Calculated properties

At the r²SCAN level, a neutral Pd-on-Hf antisite in HfPdCu (P4/nmm) (24-atom cell) shows an average outward displacement of the defect's nearest neighbors of -0.019 Å and a maximum host-atom displacement of 0.056 Å.
According to r²SCAN, a neutral In vacancy in SrInBi2 (P4/mmm) (32-atom cell) has an average outward displacement of the defect's nearest neighbors of -0.056 Å and a maximum host-atom displacement of 0.157 Å.
At the r²SCAN level, the neutral V_Ni defect (next to 12 Ni) in trigonal NiAl (nickel monoaluminide) (P-3m1, #164) (54-atom cell) shows an average outward displacement of the defect's nearest neighbors of 0.014 Å and a maximum host-atom displacement of 0.087 Å.
According to r²SCAN, the neutral V_Ag defect (next to 9 Ag and 3 Cu) in rhombohedral Ag2CuAl2 (R3m, #160) (35-atom cell) has an average outward displacement of the defect's nearest neighbors of -0.043 Å and a maximum host-atom displacement of 0.056 Å.
According to r²SCAN, the neutral V_N defect in cubic Hf3ZrCN3 (Pm-3m, #221) (32-atom cell) has an average outward displacement of the defect's nearest neighbors of 0.055 Å and a maximum host-atom displacement of 0.071 Å.
At the r²SCAN level, a neutral Ga-on-Cu antisite in PdCuGaO4 (Imma) (28-atom cell) shows an average outward displacement of the defect's nearest neighbors of -0.116 Å and a maximum host-atom displacement of 0.135 Å.
According to r²SCAN, the neutral V_As defect (site 3 of 3) in trigonal Ga4Al2As3Sb3 (P3m1, #156) (36-atom cell) has an average outward displacement of the defect's nearest neighbors of -0.190 Å and a maximum host-atom displacement of 0.510 Å.
At the r²SCAN level, the neutral Cu_Mg defect in cubic MgPtCu4 (F-43m, #216) (24-atom cell) shows an average outward displacement of the defect's nearest neighbors of -0.020 Å and a maximum host-atom displacement of 0.030 Å.
According to r²SCAN, a neutral Zr vacancy (site 2 of 3) in Zr3CrAl2C2 (P3m1) (32-atom cell) has an average outward displacement of the defect's nearest neighbors of 0.063 Å and a maximum host-atom displacement of 0.143 Å.
According to r²SCAN, the neutral V_H defect (site 2 of 2) in β-silyl rubidium (30-atom cell) has an average outward displacement of the defect's nearest neighbors of 0.401 Å and a maximum host-atom displacement of 0.408 Å.
At the r²SCAN level, a neutral Hf-on-Nb antisite in HfZr2NbN4 (I-4m2) (32-atom cell) shows an average outward displacement of the defect's nearest neighbors of -0.050 Å and a maximum host-atom displacement of 0.055 Å.
At the r2SCAN+rVV10 level, the neutral V_S defect (site 1 of 3) in triclinic W3MoS3Te5 (P1, #1) (24-atom cell) shows an average outward displacement of the defect's nearest neighbors of -0.064 Å and a maximum host-atom displacement of 0.126 Å.
At the r²SCAN level, the neutral V_Si defect (site 3 of 5) in monoclinic SnSi5C4Ge2 (Pm, #6) (24-atom cell) shows an average outward displacement of the defect's nearest neighbors of 0.021 Å and a maximum host-atom displacement of 1.887 Å.
According to r²SCAN, a neutral Zn-on-Ti antisite (next to 3 N) in Ti3ZnCN (P-3m1) (48-atom cell) has an average outward displacement of the defect's nearest neighbors of 0.052 Å and a maximum host-atom displacement of 0.186 Å.
At the r²SCAN level, the neutral Ta_Nb defect (next to 4 Nb and 4 Ta) in orthorhombic TaNb2 (Cmmm, #65) (24-atom cell) shows an average outward displacement of the defect's nearest neighbors of 0.009 Å and a maximum host-atom displacement of 0.023 Å.
At the r²SCAN level, the neutral V_Sc defect in cubic ScRhCoIn (F-43m, #216) (32-atom cell) shows an average outward displacement of the defect's nearest neighbors of -0.022 Å and a maximum host-atom displacement of 0.049 Å.
At the r²SCAN level, the neutral V_Al defect (site 5 of 5) in monoclinic InAl5Sb6 (Pm, #6) (24-atom cell) shows an average outward displacement of the defect's nearest neighbors of -0.111 Å and a maximum host-atom displacement of 0.202 Å.
According to GGA-PBEsol, the neutral Se_In defect (5-fold site) in orthorhombic In3Se2 (Fdd2, #43) (30-atom cell) has an average outward displacement of the defect's nearest neighbors of 0.318 Å and a maximum host-atom displacement of 1.498 Å.
According to r²SCAN, the neutral V_Ni defect in tetragonal CoPtNi2 (P4/mmm, #123) (32-atom cell) has an average outward displacement of the defect's nearest neighbors of -0.025 Å and a maximum host-atom displacement of 0.062 Å.
According to r²SCAN, a neutral As vacancy (site 1 of 2) in TaNb5As2P4 (Cm) (36-atom cell) has an average outward displacement of the defect's nearest neighbors of 0.004 Å and a maximum host-atom displacement of 0.060 Å.
According to r²SCAN, the neutral V_Ru defect (site 2 of 2) in tetragonal Ti8Ru3Pd (P4/mmm, #123) (48-atom cell) has an average outward displacement of the defect's nearest neighbors of -0.009 Å and a maximum host-atom displacement of 0.082 Å.
At the r²SCAN level, the neutral V_Cu defect (site 3 of 3) in monoclinic AgCu2 (C2/m, #12) (36-atom cell) shows an average outward displacement of the defect's nearest neighbors of -0.158 Å and a maximum host-atom displacement of 0.179 Å.
At the r²SCAN level, the neutral Zn_Ti defect in tetragonal MgTi2Pt2CuZn2 (P-4m2, #115) (32-atom cell) shows an average outward displacement of the defect's nearest neighbors of -0.010 Å and a maximum host-atom displacement of 0.216 Å.
According to r²SCAN, a neutral Sb vacancy in Au5AgSb (P4/mmm) (28-atom cell) has an average outward displacement of the defect's nearest neighbors of -0.108 Å and a maximum host-atom displacement of 0.110 Å.